| crystal | case | functional | remark | result |
|---|---|---|---|---|
| aqueous-phase HCl attack cleaving the Ge–N linkage of the Ge(OH)₃-NHGe(OH)₃ cluster representing an oxidized germanium nitride surface | 3 more waters included explicitly, 1 mol dm⁻³ etchant with its components already associated, proceeds associatively | LC-ωPBE-D3(BJ)/SMD//B3LYP-D4 | this method missed its lab check | Gibbs energy of activation at 25 °C taken as the largest increase from the reactants or any preceding minimum 30.8 kJ mol⁻¹; log10 k (Eyring, per bond, k in s⁻¹, 25 °C, 1 M preassociated etchant) 7.4 |
| aqueous cleavage of the Hf-O bond of Hf(OH)3-OTi(OH)3 (a cluster model of doped or mixed HfO2) by H3PO4 | microsolvated by 3 extra waters, 1 mol/L etchant, metal binds the entering ligand first | ωB97M-V/C-PCM//B3LYP-D4 | this method missed its lab check; the metal has fewer neighbors than in many solids, so may react far more easily than its film; the metal may hold too few waters; ωB97M-V's barriers on metals are below measured ones; forms with a further bridge, which can be much lower, were left out | Gibbs energy of activation at 25 °C taken as the largest increase from the reactants or any preceding minimum 117.1 kJ mol⁻¹; log10 k (Eyring, per bond, k in s⁻¹, 25 °C, 1 M etchant) -7.7 |
| the aqueous cleavage of the Si-N bond of Si(OH)3-N(SiH3)2 (a cluster model of silicon nitride) by two HF | 3 further explicit waters, etchant at 1 mol/L, its parts already together, associative path | LC-ωPBE-D3(BJ)/SMD//B3LYP-D4 | this method missed its lab check; ωB97M-V's Si-N barriers are far below those from measured etch rates | Gibbs energy of activation at 25 °C taken as the largest increase from the reactants or any preceding minimum 65.1 kJ mol⁻¹; log10 k (Eyring, per bond, k in s⁻¹, 25 °C, 1 M preassociated etchant) 1.4 |
| aqueous Y-O scission with the HF/H₃O⁺ pair as the etchant (Y(OH)₂(H₂O)-OY(OH)₂(H₂O) cluster for Y₂O₃) | 3 additional explicit water molecules, 1 M pre-associated etchant, alternative to the lowest pathway found, incoming group binds to the metal first | ωB97M-V/SMD//B3LYP-D4 | this method missed its lab check; the metal has fewer neighbors than in many solids, so may react far more easily than its film; the metal may hold too few waters; ωB97M-V's barriers on metals are below measured ones; forms with a further bridge, which can be much lower, were left out | Gibbs energy of activation at 25 °C taken as the largest increase from the reactants or any preceding minimum 42.1 kJ mol⁻¹ |
| aqueous cleavage of the Si-B bond of SiH2(OH)-BH3⁻ (a cluster model of boron-doped silicon) by water | 3 additional explicit water molecules, pure water, direct pathway without an adduct | ωB97M-V/C-PCM//B3LYP-D4 | this method missed its lab check | Gibbs energy of activation at 25 °C taken as the largest increase from the reactants or any preceding minimum 143.8 kJ mol⁻¹; log₁₀(k_TST/s⁻¹) per bond (pure H₂O, 25 °C) -12.4 |
| the aqueous cleavage of the Si-N bond of SiH-NH at a corner of the cage Si4(NH)6, whose other corners bear H (a cluster model of silicon nitride) by water | 3 further explicit waters, in pure water, associative path | PBE0-D3(BJ)/SMD//B3LYP-D4 | this method missed its lab check; ωB97M-V's Si-N barriers are far below those from measured etch rates | Gibbs energy of activation at 25 °C taken as the largest increase from the reactants or any preceding minimum 76.1 kJ mol⁻¹; log₁₀(k_TST/s⁻¹) per bond (pure H₂O, 25 °C) -0.5 |
| aqueous cleavage of the Si-O bond of Si((CH2)3NH2)(OH)2-OSiH3 (a cluster model of a low-k film or a silane's monolayer) by water | associative pathway in pure water, 3 extra explicit H2O | LC-ωPBE-D3(BJ)/SMD//B3LYP-D4 | this method missed its lab check | Gibbs energy of activation at 25 °C taken as the largest increase from the reactants or any preceding minimum 70.5 kJ mol⁻¹; log₁₀(k_TST/s⁻¹) per bond (pure H₂O, 25 °C) 0.4 |
| aqueous cleavage of the In-O bond of In(OH)2(H2O)-OGa(OH)2(H2O) (a cluster model of an oxide of In, Ga, Zn or Sn, such as IGZO or ITO) by HF with H3O⁺ | 1 M pre-complexed etchant, +3 explicit H2O, new metal-ligand bond forms first | ωB97M-V/SMD//B3LYP-D4 | this method missed its lab check; the metal has fewer neighbors than in many solids, so may react far more easily than its film; the metal may hold too few waters; ωB97M-V's barriers on metals are below measured ones; forms with a further bridge, which can be much lower, were left out | Gibbs energy of activation at 25 °C taken as the largest increase from the reactants or any preceding minimum 56.5 kJ mol⁻¹; log10 k (Eyring, per bond, k in s⁻¹, 25 °C, 1 M preassociated etchant) 2.9 |
| wet-etch step in which aqueous H₂O₂ breaks the Si-O bond of the SiO₂ cluster model Si(OSiH₃)₂F-OSiH₃ while keeping its own O-O bond | microsolvated by 3 extra waters, 1 mol/L etchant, associative route, not the most favorable path found | LC-ωPBE-D3(BJ)/SMD//B3LYP-D4 | this method missed its lab check | Gibbs energy of activation at 25 °C taken as the largest increase from the reactants or any preceding minimum 90.5 kJ mol⁻¹ |
| Si-N bond breaking by OH⁻(aq) in SiCN modeled as a Si(NH₂)₃-NHCH₃ cluster | explicit solvation by 3 further H2O, 1 mol dm⁻³ etchant, by an associative mechanism | DLPNO-CCSD(T)/CBS//B3LYP-D4 plus ωB97M-V/SMD solvation | this method missed its lab check; ωB97M-V's Si-N barriers are far below those from measured etch rates | Gibbs energy of activation at 25 °C taken as the largest increase from the reactants or any preceding minimum 80.0 kJ mol⁻¹; log10 k (Eyring, per bond, k in s⁻¹, 25 °C, 1 M etchant) -1.2 |
| HF attack on an AlF₂(H₂O)-OAl(OH)₂(H₂O) cluster representing Al₂O₃ with Al–O bond rupture in aqueous medium | microsolvated by 3 extra waters, 1 mol/L etchant, metal binds the entering ligand first | ωB97M-V/C-PCM//B3LYP-D4 | this method missed its lab check; the metal has fewer neighbors than in many solids, so may react far more easily than its film; the metal may hold too few waters; ωB97M-V's barriers on metals are below measured ones; forms with a further bridge, which can be much lower, were left out | Gibbs energy of activation at 25 °C taken as the largest increase from the reactants or any preceding minimum 19.8 kJ mol⁻¹; log10 k (Eyring, per bond, k in s⁻¹, 25 °C, 1 M etchant) 9.3 |
| Si-Si bond cleavage in SiH(SiH₃)₂-SiH₃ (a cluster model of silicon) by F⁻ in aqueous solution | direct reaction in 1 M etchant without forming an adduct, 3 extra explicit solvent waters | LC-ωPBE-D3(BJ)/SMD//B3LYP-D4 | this method missed its lab check | Gibbs energy of activation at 25 °C taken as the largest increase from the reactants or any preceding minimum 138.3 kJ mol⁻¹; log10 k (Eyring, per bond, k in s⁻¹, 25 °C, 1 M etchant) -11.4 |